Computed values

Q: What does ωB97M-V//ωB97X-D3(BJ) give for gaseous RuO2Cl2 (name: dichlorodioxoruthenium)?
A: The electronic energy of the triplet relative to the singlet is 0.41 eV.